Ca2HgO2Br2 (No. 12) / HSE06 / calculated smallest direct gap 4.69 eV / calculated energy gap including spin-orbit interaction 4.17 eV / calculated minimum direct band gap with spin-orbit coupling 4.59 eV
Sr7Mn4O13 (No. 14) / r2SCAN+U / average volume per atom 14 Å³ per atom
ordered RuGa0.5Al0.5 (No. 123), 99Ru Mössbauer spectroscopy / r2SCAN / isomer shift at Ru nuclei with respect to a metallic Ru absorber -0.48 mm/s / Ru quadrupole coupling constant -0.13 mm/s / electric field gradient V_zz at Ru -1.66 ×10²¹ V/m² / Ru-site field-gradient asymmetry parameter 0.72
RbKBa2Br6 (No. 146) / HSE06 / calculated energy band gap 5.7 eV
CsV2SbO8 (No. 14) / r2SCAN / bulk modulus 26 GPa
Y6PdSe3S2 (No. 12) / r2SCAN / width of the hyperbolic frequency range 0.00 eV / mean interband ε″ (800–2500 nm) 29
Sc5Ir6Sn (No. 71) / r2SCAN / average atomic basin volume of scandium from Bader analysis 9.4 Å^3 / average atomic basin volume of iridium from Bader analysis 22.8 Å^3 / average atomic basin volume of tin from Bader analysis 15.5 Å^3
Mg2O(SO4) (No. 12) / r2SCAN / r2SCAN band gap without spin-orbit coupling 5.35 eV